Computed values

linzhiite (iron disilicide) by DFT-r2SCAN → Drude plasma frequency 2.78 eV, √⟨v_F²⟩ 3.31 ×10⁵ m/s, ρ0 × λ 26.7 ×10⁻¹⁶ Ω m², ωp,min 2.59 eV, maximum plasma energy ħω_p 3.11 eV, ρλ product along the best axis 18.5 ×10⁻¹⁶ Ω m²
trigonal RbAcCr2O8 [P-3m1] by DFT-r2SCAN → Rb 4p orbital occupancy per atom 6.0, mean energy of the filled rubidium 4p states measured from the valence band edge -8.02 eV, Cr 3d orbital occupancy per atom 3.9, mean energy of the filled chromium 3d states measured from the valence band edge -3.28 eV, Ac 6d orbital occupancy per atom 0.9, mean energy of the filled actinium 6d states measured from the valence band edge -2.45 eV